Calculations on carbon replacing oxygen in low quartz (silica) (charge -1, spin 1/2, about C1 symmetry, nucleus: O with 2 Si at 1.60 to 1.62 Å, 3.49 Å from the atom with the most spin) with HSE yield an isotropic ¹⁷O hyperfine constant A_iso of -3.59 MHz, an A_dip(¹⁷O) (A∥ = A_iso + 2A_dip) of -0.75 MHz, a CQ(¹⁷O) of -5.57 MHz, a nuclear quadrupole coupling asymmetry η of 0.16, a Voronoi spin population of the atom of 0.010 electrons and a site-projected net spin of p character (PAW sphere) of 0.002 electrons.

Calculations on As on Hf's site in monoclinic HfO2 (space group P21/c) (charge 0, spin 1/2, about C1 symmetry, nucleus: O with 1 As at 1.81 Å and 2 Hf at 2.12 to 2.14 Å, 1.81 Å from the atom with the most spin) with r2SCAN on HSE06 geometries (remark: this charge is never the stable one; in a test radical the isotropic part was over 25% off the all-electron value) yield an isotropic ¹⁷O hyperfine constant A_iso of -8.21 MHz and an A_dip(¹⁷O) (A∥ = A_iso + 2A_dip) of -9.07 MHz.

With r2SCAN on HSE06 geometries, we obtain for aluminum replacing gallium paired with nitrogen replacing oxygen in IGZO (InGaZnO4) (space group P2/m) (Ga and Zn ordered in rows, charge +2, spin 1/2, on the O site with 2 Ga and 2 Zn at a mean 1.99 Å, about Cs symmetry, nucleus: O with 1 N at 1.37 Å, 1 Al at 2.04 Å and 1 In at 2.23 Å, 1.37 Å from the atom with the most spin) (remark: in a test radical the isotropic part was over 25% off the all-electron value) an isotropic ¹⁷O hyperfine constant A_iso of -48.2 MHz and an A_dip(¹⁷O) (A∥ = A_iso + 2A_dip) of -55.8 MHz.

With HSE, we obtain for an iron interstitial defect in α-alumina (charge 0, spin 1, about S6 symmetry, nucleus: O with 4 Al at 1.85 to 2.05 Å and 1 Fe at 2.13 Å, 2.13 Å from the atom with the most spin, mean of 6 alike) an isotropic ¹⁷O hyperfine constant A_iso of -17.7 MHz, an A_dip(¹⁷O) (A∥ = A_iso + 2A_dip) of -3.10 MHz, a Voronoi spin population of the atom of 0.019 electrons, a s-orbital spin population in the atom's PAW sphere of 0.004 electrons and a site-projected net spin of p character (PAW sphere) of 0.014 electrons.

With HSE, we obtain for copper replacing hafnium in HZO (HfZrO4) (space group Pc) (polar orthorhombic phase, Hf and Zr in alternate (001) planes, charge +1, spin 2, about C1 symmetry, nucleus: O with 1 Cu at 1.98 Å, 2 Zr at 2.14 to 2.34 Å and 1 Hf at 2.24 Å, 1.98 Å from the atom with the most spin) (remark: this charge is never the stable one; a lower, rearranged state exists) an isotropic ¹⁷O hyperfine constant A_iso of -14.4 MHz, an A_dip(¹⁷O) (A∥ = A_iso + 2A_dip) of -8.44 MHz, a CQ(¹⁷O) of -4.46 MHz, a nuclear quadrupole coupling asymmetry η of 0.27, a Voronoi spin population of the atom of 0.196 electrons and a s-orbital spin population in the atom's PAW sphere of 0.008 electrons.